Computed values

DFT-PBEsol predicts that substitutional Ta on the Ru site at the Σ5(310)[001] symmetric tilt grain boundary of CsCl-type RuAl (number of solute atoms per unit GB area = 1.18 nm⁻²) (remark: not checked against measurements) has a segregation energy relative to the equivalent site in bulk RuAl (negative if bound), most stable site of -1.44 eV.